Simulation summary

We ran BLYP on W2Mo [Cmcm] and found that its density of states within about 0.2 eV of the Fermi level is 0.536 states/eV per atom. When ordered Hf0.5Ti0.5NiGe2 [P4mm] is calculated with MACE-MPA-0 (machine-learned potential), the shear modulus (Hill average) is 65.60 GPa, the Young's modulus (Hill average) is 167.1 GPa, the elastic constant C11 is 201.5 GPa, the elastic constant C12 is 92.12 GPa, the elastic constant C13 is 97.22 GPa and the elastic constant C33 is 144.7 GPa. When Ti3Mo [Imma] is calculated with DFT-r2SCAN, the volume is 16.5 Å³/atom. We ran DFT-PBEsol on Mn2CoMg [F-43m] (remark: not the ground state) and found that its volume is 13.0 Å³/atom. We ran WC on cubic CaSiO3 perovskite [Pm-3m] and found that its shear modulus (Hill average) is 161.8 GPa, its Young's modulus (Hill average) is 393.5 GPa, its elastic constant C11 is 377.0 GPa, its elastic constant C12 is 158.2 GPa and its elastic constant C44 is 210.2 GPa. When AgSbS2 (silver antimony disulfide) [R-3m] is calculated with DFT-r2SCAN, the energy relative to the C2/c structure is 67.34 meV/atom. We ran PET-OMat-S (machine-learned potential) on Mo2RhNi5 [Amm2] (remark: without LO-TO splitting) and found that its highest zone-center phonon is 264 cm-1. When C20H20F6O4PS12 [P-1] (at 3 GPa) is calculated with r2SCAN+D3(BJ), the density of states within about 0.4 eV of the Fermi level is 0.059 states/eV per atom. We ran PET-OMAD-S (machine-learned potential) on ordered CdSn0.5Si0.5As2 [C2] and found that its volume is 25.8 Å³/atom. We ran DFT-PBEsol on Mn2Co2Al7 [C2/m] (+2% (001) biaxial strain) and found that its volume is 13.5 Å³/atom. We ran DFT-HSE06 on Ir5Ni3 [I-4m2] (-1.6% biaxial strain in the (001) plane) and found that its computed band gap is 0.00 eV. We ran DFT-r2SCAN on Ga2Al4AsSb5 [Pmm2] and found that its hole mass (harmonic mean over directions) is 0.172 m_e, its shear modulus (Hill average) is 34.90 GPa, its Young's modulus (Hill average) is 87.12 GPa, its Poisson's ratio (Hill average) is 0.248 and its Vickers hardness (empirical estimate) is 5.269 GPa. We ran rVV10 on C10H8Br2F2Sb2Ni [P-1] and found that its magnetic moment is 0.04 μB/atom. When InGa2Al3N6 [P3m1] is calculated with DFT-PBEsol (remark: doubtful), the static dielectric constant is 10.1. We ran BEEF-vdW on RbKSc2Sb2O [I4mm] and found that its computed band gap is 0.00 eV. When hydrogen bromide phase III [Cmc2_1] is calculated with DFT (LDA), the computed band gap is 4.24 eV.